First-principles data

When *SiCl → *Cl + *Si on TiSi2(111) (C54 phase, Si-terminated) is calculated with harmonic transition-state theory on rev-vdW-DF2 (remark: this method missed its lab check on barriers), the log10(k1/s⁻¹), forward step, T = 200 °C is 8.3, the log10(k1/s⁻¹), forward step, T = 300 °C is 9.1 and the log10(k1/s⁻¹), forward step, T = 400 °C is 9.7.
We ran ωB97M-V//ωB97X-D3(BJ) on gaseous Rh(OH)⁻ (anion of: hydroxorhodium) (remark: a ground state's spin is unsure; spin-contaminated) and found that its ground-state multiplicity is 2.
When a single NH3 molecule on freestanding graphene with a pore formed by removing one six-carbon ring and substituting N for the 6 edge atoms is calculated with transition-state theory on HSE06-D3(BJ) on r2SCAN+rVV10 geometries (remark: not checked against measurements; rough, by a factor of ten or more; no tunnelling), the log10 of the through-sheet barrier-crossing rate (s⁻¹ per pore, from the gas phase at 1 bar, 25 °C) is 0.2 and the log10 of the through-sheet barrier-crossing rate (s⁻¹ per pore, from the gas phase at 1 bar, 400 °C) is 2.8.
When the bimolecular gas-phase exchange GaF3 + AlI3 → GaF2I + AlFI2 is calculated with PBE0-D3(BJ)//ωB97X-D3(BJ) (remark: not checked against measurements), the ΔH of reaction at 298 K is -79.1 kJ/mol.